- dissociation of adsorbed CH3NH2 into adsorbed CH3NH and an adsorbed H atom on Si-terminated MnP-type RhSi(011) (axes b < a < c): optB88-vdW//rev-vdW-DF2 (remark: the same calculation in rev-vdW-DF2 missed its lab check) Ea from the adsorbed reactant 0.85 eV, transition-state energy referenced to the vapour-phase reactant -0.59 eV
- Co(PF3)3* → Co(PF3)2* + PF3* on Al/Co-terminated CoAl(110): rev-vdW-DF2 (remark: this method missed its lab check; the program warned about an electronic state; the barrier may be far too high, as the path may not begin at the reactant's lowest pose; only an estimate, as no saddle converged) Ea from the adsorbed reactant 0.36 eV
- elementary step SiH3SiHSiH3* + * → SiH3SiH* + SiH3* on Si-terminated Mo3Si(110): optB88-vdW//rev-vdW-DF2 (remark: the same calculation in rev-vdW-DF2 missed its lab check; an adsorbate has partly split) Ea from the adsorbed reactant 0.39 eV
- AlH3Br* dissociation to AlH2Br* + H* on the (110) face of the γ phase of TiAl, Al-terminated: rev-vdW-DF2 (remark: this method missed its lab check; a bond is so stretched that an adsorbate may be little more than its pieces) Ea from the adsorbed reactant 0.13 eV
- decomposition step of surface-bound cyclic CH2CH2CH2CH2CH2CH2 to cyclic CH2CH2CH2CH2CH2CH plus adsorbed H on Ir(111): optB88-vdW//rev-vdW-DF2 (remark: the same calculation in rev-vdW-DF2 missed its lab check) Ea from the adsorbed reactant 0.71 eV, transition-state energy referenced to the vapour-phase reactant -0.08 eV
- elementary step NCCN* + * → CCN* + N* on Rh(111): r²SCAN+rVV10//rev-vdW-DF2 (remark: the same calculation in rev-vdW-DF2 missed its lab check; the slab's lower magnetic state isn't used) Ea from the adsorbed reactant 0.76 eV
- reaction AlH(N(CH3)2)2* → Al(N(CH3)2)2* + H* on Al/Sc-terminated Al3Sc(111): optB88-vdW//rev-vdW-DF2 (remark: the same calculation in rev-vdW-DF2 missed its lab check) Ea from the adsorbed reactant 0.42 eV, transition-state energy referenced to the vapour-phase reactant -1.75 eV
- dissociation of adsorbed ZnF into adsorbed Zn and F on Mo(110): RPBE//rev-vdW-DF2 (remark: the saddle is mainly another motion than the bond's breaking) Ea from the adsorbed reactant 0.05 eV
- *SiH3N(CH3)2 → *SiH2N(CH3)2 + *H on t-WSi2(112) (tetragonal phase, Si-terminated): r²SCAN+rVV10//rev-vdW-DF2 (remark: the same calculation in rev-vdW-DF2 missed its lab check; the saddle has no imaginary mode on a rigid slab) Ea from the adsorbed reactant 0.39 eV, transition-state energy referenced to the vapour-phase reactant -1.04 eV
- CH3NH2* → CH3* + NH2* reaction on nickel-terminated δ-Ni2Si(100) (axes b < a < c): RPBE//rev-vdW-DF2 Ea from the adsorbed reactant 2.02 eV, transition-state energy referenced to the vapour-phase reactant 1.15 eV
- MoSi2(10-11) surface reaction Si2Cl6* → SiCl2SiCl3* + Cl* (hexagonal crystal structure, Si-terminated slab): rev-vdW-DF2 (remark: this method missed its lab check) Ea from the adsorbed reactant 0.65 eV, transition-state energy referenced to the vapour-phase reactant 0.09 eV
- the reaction SiH3F* → SiH3* + F* on Si/Ti-terminated C54-TiSi2(131) (axes a < b < c): RPBE//rev-vdW-DF2 Ea from the adsorbed reactant 0.30 eV, transition-state energy referenced to the vapour-phase reactant -0.33 eV
- the reaction Ru(PhEt)(chd)* → Ru(cyclo[C(CHCH3)CHCHCHCHCH])(chd)* + H* on Ru(0001) precovered with 5.0 H per nm², 1.59 nm² cell, PhEt: ethylbenzene, chd: 1,3-cyclohexadiene: RPBE//rev-vdW-DF2 (remark: the search may have missed a lower arrangement of the layer; the reactant is unbound in this method, so this means little) Ea from the adsorbed reactant 0.51 eV
- elementary step CuO(hfac)* → hfac* + CuO* over Cu(111), hfac: hexafluoroacetylacetonate: rev-vdW-DF2 (remark: this method missed its lab check) Ea from the adsorbed reactant 0.94 eV
- dissociation of adsorbed SiH into adsorbed H and Si on Co(0001): r²SCAN+rVV10//rev-vdW-DF2 (remark: the same calculation in rev-vdW-DF2 missed its lab check; the saddle is mainly another motion than the bond's breaking) Ea from the adsorbed reactant 0.50 eV
- the reaction Ni(EtCp)* → Ni(cyclo[C(CHCH3)CHCHCHCH])* + H* on Si-terminated NiSi2(111): RPBE//rev-vdW-DF2 Ea from the adsorbed reactant 0.94 eV
- the reaction HCHO* → CH2* + O* on Si-terminated CoSi2(111): RPBE//rev-vdW-DF2 Ea from the adsorbed reactant 0.54 eV, transition-state energy referenced to the vapour-phase reactant 0.01 eV
- the reaction Ta(N(CH3)2)2* → Ta(CH3NCH2)(N(CH3)2)* + H* on N-terminated ε-TaN(10-11): optB88-vdW//rev-vdW-DF2 (remark: the same calculation in rev-vdW-DF2 missed its lab check; the barrier may be too low, as DFT didn't follow the whole path) Ea from the adsorbed reactant 0.43 eV
- reaction Al(CH3CH(CH2)CH3)(Cp)* → Al(CH3CH(CH2)CH3)* + (Cp)* on Al-terminated Al3Ti(110): rev-vdW-DF2 (remark: this method missed its lab check; the saddle has no imaginary mode on a rigid slab) Ea from the adsorbed reactant 0.22 eV
- SiH2CH3(ads) → CH3(ads) + SiH2(ads) on Ni(111): optB88-vdW//rev-vdW-DF2 (remark: the same calculation in rev-vdW-DF2 missed its lab check) Ea from the adsorbed reactant 0.99 eV
- the reaction CH2C(CH)CH2* → CH2CCH2* + CH* on Al/Rh-terminated RhAl(110): r²SCAN+rVV10//rev-vdW-DF2 (remark: the same calculation in rev-vdW-DF2 missed its lab check; the saddle has no imaginary mode on a rigid slab) Ea from the adsorbed reactant 0.86 eV
- the reaction cyclo[CH(CH2CH3)CH2CH2CH2CH2]* → cyclo[C(CH2CH3)CH2CH2CH2CH2]* + H* on Al/Ni-terminated NiAl(110): RPBE//rev-vdW-DF2 (remark: the barrier may be too low, as DFT didn't follow the whole path; the reactant is unbound in this method, so this means little) Ea from the adsorbed reactant 1.70 eV
- the reaction AlHCl* → AlH* + Cl* on Al/Ir-terminated IrAl(110): r²SCAN+rVV10//rev-vdW-DF2 (remark: the same calculation in rev-vdW-DF2 missed its lab check; a bond is so stretched that an adsorbate may be little more than its pieces) Ea from the adsorbed reactant 1.27 eV
- surface reaction TiH(NH)F_ads → TiH(NH)_ads + F_ads on TiN(100), N/Ti termination: rev-vdW-DF2 (remark: this method missed its lab check) Ea from the adsorbed reactant 1.83 eV